Simulation summary

Ta<sub>2</sub>C (ditantalum carbide) [P-3m1], O<sub>i</sub> migration, highest saddle on the three-dimensional diffusion path, nearest neighbours of O: 6 Ta, host C displaced from lattice positions | r²SCAN | d<sub>min</sub>(O-Ta) 2.22 Å | off-centre distance of oxygen from the closest ideal carbon site (vacated) 0.03 Å